Compound & Symmetry & Method & Remark & Formation enthalpy [eV/atom] \\
\hline
ZrInNaSe$_3$ & P2$_1$/m, #11 & optB88-vdW & doubtful: it includes the strain energy of another functional's geometry & -1.12 \\